Simulation summary

gaseous Ti(NMe2)(OH)2, name: (dimethylamido)dihydroxotitanium by ωB97M-V//ωB97X-D3(BJ) (remark: a ground state's spin is unsure) => Ti 3d weight in the excess-electron MO of the relaxed anion 62 %, Ti 4s weight in the excess-electron MO of the relaxed anion 28 %, weight of the relaxed anion's excess-electron orbital outside the span of the occupied free-atom shells 5 %, excess-electron orbital RMS radius (optimised anion) 1.9 angstrom
gaseous TiCl2(NH2), name: amidodichlorotitanium by ωB97M-V//ωB97X-D3(BJ) => Ti 3d weight in the excess-electron MO of the relaxed anion 89 %, weight of the relaxed anion's excess-electron orbital outside the span of the occupied free-atom shells 5 %, excess-electron orbital RMS radius (optimised anion) 1.1 angstrom